Simulation summary

isolated neutral C–Ba diatomic system, lowest-energy state found, with respect to the isolated atoms by scalar-relativistic MP2 (remark: not checked against measurements) -> interaction energy (0.45 Å apart) 943.9 eV, interaction energy (0.5 Å apart) 701.8 eV, interaction energy (0.6 Å apart) 404.2 eV, interaction energy (0.7 Å apart) 246.9 eV, interaction energy (0.8 Å apart) 157.2 eV, interaction energy (0.9 Å apart) 101.0 eV
reaction TiCpCl3(g) + 3/2 [AlI3]2(g) + 9/2 H2(g) → TiAl(s) + AlCp(g) + AlCl3(g) + 9 HI(g) by ωB97M-V with measured sublimation enthalpies and rev-vdW-DF2's formation energy of the solid (remark: this method missed its lab check) -> reaction enthalpy at 298 K 10.52 eV
InAs (indium arsenide), Li_i center, +1 charge state, 1 × 10²⁰ defects per cm³, excluding phonon scattering by free carriers by PBEsol (partly with r2SCAN force constants) + T-matrix and Boltzmann transport (remark: the same calculation in r2SCAN missed its lab check on dopants that give free carriers; the defect's scattering is probably a little low; the host's gap nearly or wholly closes in this functional) -> mean phonon-defect scattering rate from the force-constant change alone (0.5 THz) 0.029 ns⁻¹, mean phonon-defect scattering rate from the force-constant change alone (1 THz) 1.3 ns⁻¹, mean phonon-defect scattering rate from the force-constant change alone (1.5 THz) 33 ns⁻¹, mean phonon-defect scattering rate from the force-constant change alone (2 THz) 41 ns⁻¹
gas-phase reaction e + TaH2Cl2 → TaH2Cl + Cl⁺ + 2e by B2GP-PLYP-D3(BJ)//ωB97X-D3(BJ) (remark: not checked against measurements) -> thermochemical threshold energy at 0 K 17.97 eV
intermetallic Al3Ta (space group I4/mmm, no. 139), V_Ta center, D0_22 structure by DFT-r2SCAN (remark: this method missed its lab check on diffusion in compounds; a lower path may exist) -> migration barrier (in the basal plane) 4.50 eV, activation energy of diffusion, formation plus migration (in the basal plane, stoichiometric crystal at 300 °C) 5.91 eV
a-Si3N4 with an areal density of 4.3 per nm² for NH2 and 4.3 per nm² for NH, reaction [C6H4N3]* + HfCp(NMe2)3 → NMe2* + [C6H4N3]Hf(C5H5)(NMe2)2 (HfCp(NMe2)3 = (cyclopentadienyl)tris(dimethylamido)hafnium) at a full inhibitor layer of benzotriazole (bound by benzotriazole + NH2* → C6H4N3* + NH3; 3.4 per nm²), less one molecule per cell,, slab cell with a surface area of 1.16 nm² by optB88-vdW//r2SCAN+rVV10 (remark: not checked against measurements; its edge-sharing tetrahedra may be unusually reactive; one patch of a glass that a learned potential made; the slab has a lower form) -> transition-state energy (relative to the separated reactants) 1.07 eV, activation barrier (from the adsorbed state) 2.31 eV, reaction energy (from the separated reactants to the adsorbed products) -2.06 eV, reaction energy (from the separated reactants to the separated products) -0.64 eV
SiH4 on the GaN(10-10) surface, terminated by F on the outermost Ga and H on the outermost N, one per atom, molecularly adsorbed at 1.01 per nm² by r2SCAN+rVV10 -> deformation energy of the surface 0.00 eV, deformation energy of the adsorbate 0.00 eV, interaction energy of the deformed adsorbate and surface -0.32 eV, nonlocal dispersion term of the adsorption energy -0.15 eV, zero-point energy change on adsorption 0.04 eV, highest harmonic wavenumber of the adsorbate 2268 cm-1
Ge(100)-(2×1), with one H on each dimer atom, band of the antisymmetric C-H stretch of CH3 bonded to C (6 modes per cell) at the reacting site after the step Ge-H* + Hf(NEtMe)4 → Ge-Hf(NEtMe)3* + HNEtMe, 1.3 nm² cell by r2SCAN+rVV10 (remark: the product may have lower forms) -> harmonic wavenumber (intensity-weighted mean) 3096 cm-1, anharmonic wavenumber (Morse estimate) 2968 cm-1, harmonic wavenumber with D in place of H 2293 cm-1
amorphous ternary oxide containing indium and zinc in a mole ratio of 1 to 1, O atom (bonded to 2 In and 2 Zn at 1.95 to 2.18 Å), sample 4, generated by quenching, no defect introduced by HSE06 on r2SCAN geometries (remark: such values missed their lab check; a learned potential made the glass; the sign means little, as η is near 1) -> quadrupole coupling C_Q of ¹⁷O -1.57 MHz
aqueous complex formation ([Fe(H2O)6]^2+ + C6H4N3^- = [Fe(C6H4N3)(H2O)5]^+ + H2O), ligand, in any protonation state: benzotriazole by PBE0-D3(BJ)/SMD//B3LYP-D4 with 12 explicit outer waters (remark: the same calculation in ωB97M-V/SMD missed its lab check; the method's mean absolute error on like measurements is 2.2 log units) -> log10 of the binding constant at 25 °C 4.8
clean β-Ga2O3(010) surface, ligand transfer O* + SiF4 → O-SiF3* + F*, which hands F to a top Ga atom (originally bonded to 3 O), A = 1.37 nm² per surface cell by transition-state theory on ωB97M-V//r2SCAN+rVV10 (remark: not checked against measurements; a higher saddle may lie on the way; the saddle covers only a later part of the step; the surface is metastable, as it has a lower form) -> log10 of the rate constant of crossing the barrier in s⁻¹ (from the adsorbed state, 150 °C) 10.9, log10 of the rate constant of crossing the barrier in s⁻¹ (from the adsorbed state, 250 °C) 11.3, log10 of the rate constant of crossing the barrier in s⁻¹ (from the adsorbed state, 350 °C) 11.6
vacancy-compensated Mg-doped Pca2₁ HfO2, Mg on 3.12% of cation sites and vacancies on 1.56% of O sites, Hf31MgO63 SQS (one configuration), (001) film, in-plane strain -1% biaxial, single domain, long axis labelled 1, polarization axis labelled 3 with its sense taken from the fluorite parent by DFT-r2SCAN (remark: not checked against measurements) -> elastic constant C11 414 GPa, elastic constant C22 410 GPa, elastic constant C33 421 GPa, elastic constant C23 141 GPa, elastic constant C13 124 GPa, elastic constant C12 168 GPa
ferroelectric orthorhombic HfO2, Cu_Hf center by DFT-HSE06 (remark: a further charge may be stable; this method missed its lab check) -> lowest stable charge -3 e
amorphous InGaZnO_x (In/Ga/Zn molar ratio 1/2/1), O atom (neighbours Ga at 1.85 Å (which has 3 O), Ga at 1.85 Å (4 O), Zn at 2.00 Å (4 O); 2.86 Å from the defect) at an O vacancy (charge +1; the missing O was bonded to 1 In, 2 Ga and 1 Zn; nearest metals Ga at 1.8 Å, Zn at 2.3 Å, Ga at 2.4 Å, In at 2.5 Å and Ga at 3.6 Å) by LAK on r2SCAN geometries (remark: a learned potential made the glass; this form is never the stable one in HSE06) -> net s spin on the atom (in its PAW sphere) 0.005 electrons, net p spin on the atom (in its PAW sphere) 0.066 electrons
Pca2₁ Hf0.5Zr0.5O2 with Gd on 6.25% and Ta on 6.25% of the cation sites, zero stress, single Hf14Zr14Gd2Ta2O64 SQS, homogeneous polarization switching via Pbcm, O ions crossing the cation planes by DFT-r2SCAN (remark: not checked against measurements) -> switching barrier 152.8 meV per formula unit, energy of the reversed state relative to the start, with the dopants left in place 0.5 meV per formula unit, spontaneous polarization (half the charge switched along c) 68.6 μC/cm²
InGaZnO4 (indium gallium zinc oxide) (space group P2/m, no. 10), V_Zn center, Ga and Zn ordered in rows, charge -1, spin 1/2, about Cs symmetry, nucleus: In with 6 O at 2.14 to 2.21 Å, 3.98 Å from the atom with the most spin by PBEsol on HSE06 geometries (remark: this charge is never the stable one; the isotropic part lacks core polarization) -> isotropic ¹¹⁵In hyperfine coupling a -14.7 MHz, axial ¹¹⁵In hyperfine coupling b (A∥ = a + 2b) -0.17 MHz